* CdAlSbSe [#160]: PBEsol conduction-band effective mass 0.07 m0
* Mg2LaBiO6 [R-3]: HSE06 wavenumber of the lowest-lying optical phonon at the Brillouin zone centre (negative if imaginary) 94.23 cm-1
* La3SnO [#221], biaxially strained by +1.6% in the (001) plane: HSE06 wavenumber of the lowest-lying optical phonon at the Brillouin zone centre (negative if imaginary) 87.06 cm-1
* TiPd3Zn2 [P4/mmm]: PBEsol incompressibility 168 GPa
* Ta2AlGaB2 [#6]: PBEsol (remark: doubtful: it relaxed to a cell whose proportions differ from the given one's by over 8%) density of electronic states g(E) within roughly 0.4 eV on either side of the Fermi level 0.365 states/eV per atom, highest zone-center phonon frequency of the computed cell 815.2 cm-1, mixing enthalpy with respect to Cmcm TaAlB and Cmcm TaGaB -5.361 meV atom⁻¹
* ordered CuS0.5Te0.5 [#115], biaxially strained by +0.8% in the (100) plane: r2SCAN volume per atom 20.8 Å³/atom
* ScZrZnCd [#139]: r2SCAN ΔHf -0.26 eV atom⁻¹
* ordered Cd0.6Hg0.4S [#160], under uniaxial strain of -3% in the [0001] direction, other dimensions fixed: CAM-B3LYP computed direct band gap 3.671 eV, E_strained − E_unstrained 7.538 meV atom⁻¹, uniaxial stress (+ tensile, − compressive) -3.130 GPa